First-principles data

compound, space group, system, method, remark, result
Lu2Cu2SrPbS6, Amm2, +0.75% uniaxial strain along [100], HISS, doubtful, electron effective mass m* 0.59 m_e
PdSe (palladium(II) selenide), P63/mmc, -, MACE-MPA-0 (machine-learned potential), -, VRH shear modulus G 7.38 GPa; Hill Young's modulus EH 21.66 GPa; elastic modulus C11 124.2 GPa; elastic modulus C12 117.5 GPa; elastic modulus C13 94.03 GPa; elastic modulus C33 155.1 GPa
Sr2TiSnO6, Pmm2, -, HSE, -, ΔEf -2.8 eV/atom
Pt5PdCo6, Immm, -, GGA-PBEsol, -, distance from palladium to the furthest atom in its first coordination sphere 2.646 Å
InGa4P2As3, Imm2, -, GGA-PBEsol, -, computed energy gap 0.5 eV
CuAg, Pmma, -, GGA-PBEsol, -, ΔEf 0.1 eV/atom
TiVN2, R-3m, -0.75% biaxial strain in the (0001) plane, GGA-PBEsol, -, density of states within about 0.2 eV of the Fermi energy 0.568 states/eV per atom; total energy per atom referenced to zero strain 1.885 meV per atom; direction-averaged in-plane stress σip (positive for tension) -4.264 GPa
V4CrSi3, I4/mcm, -, SevenNet-0 (machine-learned potential), -, lowest zone-center optical phonon frequency (negative if imaginary) 95.84 cm-1
Sc4P3S, Cmmm, -1.6% biaxial strain in the (100) plane, r²SCAN, -, density of states within about 0.2 eV of the Fermi energy 0.205 states/eV per atom; total energy per atom referenced to zero strain 6.726 meV per atom; direction-averaged in-plane stress σip (positive for tension) -3.753 GPa
MoFe4Au, F-43m, -, r²SCAN+SOC, doubtful, max. abs. orbital moment on a single atom 0.026 μ_B
Ag8Co, I4/mmm, -, SevenNet-l3i5 (machine-learned potential), not the ground state, ΔEf 0.1 eV/atom
YCd2Al2, I4/mmm, -, PET-MAD-S 1.6 (machine-learned potential), -, ΔEf -0.2 eV/atom